| Compound | Symmetry | System | Theory | Remark | Result | measured |
|---|---|---|---|---|---|---|
| a-Ga-Zn-O (cation ratio Ga:Zn = 5:1) | - | O atom (bonded to 3 Ga at 1.80 to 2.01 Å) (the higher in coupling of 2 such), melt-quench model no. 6, without defects | r2SCAN | such values missed their lab check; a learned potential made the glass | ¹⁷O NMR quadrupolar coupling parameter C_Q 5.76 MHz; EFG asymmetry parameter η 0.66 | - |
| bare Pd(111) | - | Cl atom (in Cl2Si; bonded to Si; one of 2 alike) of reacted SiH2Cl2 (split into Cl2Si (on Pd) and 2 × H (on Pd)), coverage 0.95 per nm² | PBEsol ΔSCF on r²SCAN+rVV10 geometries | not checked against measurements; other products may be lower | Cl 2p3/2 binding energy shift relative to Cl bonded to Si in gas-phase SiH2Cl2 (work function of the adsorbate-free surface added) -2.45 eV | - |
| one Ir atom filling a single Si vacancy 2.6 Å beneath the Si/Ti-terminated (0001) facet of Ti5Si3 | - | - | BEEF-vdW on rescaled rev-vdW-DF2 geometries | the same calculation in rev-vdW-DF2 missed its lab check on pure metals; not fully relaxed; reference state: run without spin, though it may be magnetic | ΔE_seg (this site minus the equivalent site at 5.1 Å depth) -0.37 eV | - |
| a-Ga-Zn-O (cation ratio Ga:Zn = 2:1) | - | O atom (of a hydroxyl; neighbours Ga at 1.93 Å (which has 5 O), Zn at 2.08 Å (5 O), Zn at 2.16 Å (5 O); H at 0.973 Å; 0.97 Å from the defect) at interstitial H (charge +1; as a hydroxyl; nearest metals Zn at 2.4 Å, Ga at 2.4 Å, Ga at 2.5 Å, Zn at 2.6 Å and Ga at 2.7 Å) | r²SCAN with half a core hole | such values missed their lab check; a learned potential made the glass | shift in the O K-edge absorption threshold with respect to the same atom without the defect 2.31 eV; O K-edge absorption centroid shift relative to the same atom without the defect 1.06 eV | - |
| the reaction NH3* → NH2* + H* on Rh(111) precovered with 11.9 F per nm² | - | 1.01 nm² cell | RPBE//rev-vdW-DF2 | any barrier to entering the layer is left out | ETS relative to the gas-phase reactant 1.41 eV | - |
| amorphous InGaZnO_x (In/Ga/Zn molar ratio 10/1/1) | - | O atom (bonded to 3 In; to 4 In without the defect; 2.38 Å from the defect) at an O vacancy holding one H (charge +1; as H on metal; the missing O was bonded to 4 In; nearest metals In at 2.0 Å, In at 2.5 Å, In at 2.6 Å, In at 3.4 Å and In at 4.2 Å) | r2SCAN | such values missed their lab check; a learned potential made the glass | ¹⁷O NMR quadrupolar coupling parameter C_Q 6.35 MHz; EFG asymmetry parameter η 0.51 | - |
| Ni | Fm-3m | (100) surface, unreconstructed | PBEsol | not checked against measurements | surface energy γ 2.63 J/m² | Ni (Fm-3m): mean surface energy = 1.9 J/m² (solid-vapour, near melting point) |
| the gas-phase dissociative electron attachment e⁻ + InCl(NEt2) → InCl + NEt2⁻ | - | - | CCSD(T)//ωB97X-D3(BJ) | not checked against measurements | 0 K thermochemical threshold energy -0.20 eV | - |
| ordered Hf0.5Zr0.5O2 | Pc | C_O–C_O complex, polar orthorhombic phase, Hf and Zr in alternate (001) planes, charge +1, spin 1/2, on the O site with 2 Hf and 2 Zr at a mean 2.19 Å and the O site with 2 Hf and 2 Zr at a mean 2.19 Å, about C1 symmetry, nucleus: O with 2 Hf at 2.05 to 2.12 Å and 1 Zr at 2.06 Å, 2.71 Å from the atom with the most spin | PBEsol on HSE06 geometries | this charge is never the stable one | ¹⁷O A_iso -6.99 MHz; electron–nuclear dipolar coupling constant T for ¹⁷O (A∥ = A_iso + 2T) -4.14 MHz; nuclear quadrupole coupling constant of ¹⁷O 1.13 MHz; net unpaired spin inside the atomic Voronoi polyhedron 0.031 electrons | - |
| Ti_W in freestanding 1L WS2 (2H phase, biaxial strain ε = −2%) | - | - | HSE06 | a lower bound, as the guest's own compounds aren't counted; not checked against measurements | uncharged-defect formation energy (W-rich, μ_Ti from bulk hcp Ti) 0.00 eV; uncharged-defect formation energy (S-rich, μ_Ti from bulk hcp Ti) -2.70 eV | - |
| Sb-site-doped AlSb (F-43m) with 5.4×10²⁰ Te atoms per cm³ (3.12% of that sublattice) | - | non-SOC calculation, ordered array of charge-neutral dopants, undoped r2SCAN+rVV10 cell parameters | TASK on r²SCAN geometries | the same calculation in HSE06 missed its lab check | computed change in the gap between the host-like VBM and CBM on doping -0.025 eV | - |
| hexagonal vanadium aluminium carbide | P63/mmc | Cl_i, at 1 bar Cl2, assuming no compound formation | r²SCAN+rVV10 on rescaled r²SCAN geometries | not checked against measurements | log₁₀ solubility of Cl (Cl/host atomic ratio) at 100 °C -47.6; log₁₀ solubility of Cl (Cl/host atomic ratio) at 400 °C -28.8; log₁₀ solubility of Cl (Cl/host atomic ratio) at 800 °C -20.1 | - |
| bare aluminum (111) substrate | - | band of the rock of CH3 bonded to Al (2 modes per cell) at the reacting site after the step SiMe3* → SiMe2* + Me* (earlier: SiMe3(NMe2) dissociates at its bond to NMe2), slab model with a cell area of 1.1 nm² | rev-vdW-DF2 | not checked against measurements; the product may have lower forms | surface-normal component of the infrared intensity per cell 9.0 km/mol | - |
| antipolar orthorhombic (Pbca) Hf0.5Zr0.5O2 with uncompensated vacancies on 1.56% of the O sites | - | clamped to the polar phase's (001) plane at 0% biaxial strain, in its own lowest orientation, one quasi-random Hf16Zr16O63 cell | r²SCAN+rVV10 | not checked against measurements | pseudocubic lattice parameter, shortest axis 5.013 Å; intermediate edge length of the pseudocubic cell 5.040 Å; long-axis lattice parameter of the pseudocubic cell 5.249 Å | - |
| clean p(2×2)-reconstructed Ge(100) surface with asymmetric dimers | - | band of the C-H stretch of CH3 bonded to C (one mode per cell) at the reacting site after the step Hf(NEtMe)4 → Hf(NEtMe)3* + NEtMe*, slab model with a cell area of 1.3 nm² | PBEsol | not checked against measurements; another conformer than in r2SCAN+rVV10; the product may have lower forms; rough, from few k-points | IIR per cell (in-plane, x + y) 3.7 km/mol | - |
| MoO2Cl2 on Si(111) whose top Si atoms each carry one OH | - | adsorbed as the whole molecule, 0.87 per square nanometre | HSE06-D3//r²SCAN+rVV10 | not checked against measurements; the gap nearly closes, so it's sensitive to the cell and method; an idealized termination; at best metastable, as a reacted form is lower in r2SCAN+rVV10 | E_ads (negative for stable adsorption) -1.01 eV | - |